First-principles data

According to MACE-MPA-0 (machine-learned potential), SrInAlGe2 (P3m1) has a bulk modulus of 44 GPa.